First-principles data

DFT (r2SCAN) predicts that Au2CaGa6 [P4/mmm, no. 123] has a zz component of the Ca electric-field-gradient tensor in its principal axis system of 2.40 ×10²¹ V/m², a quadrupole asymmetry parameter for calcium of 0.00, a Ca quadrupolar coupling constant CQ (absolute value) of 2.36 MHz and a highest NQR transition frequency for Ca of 0.506 MHz.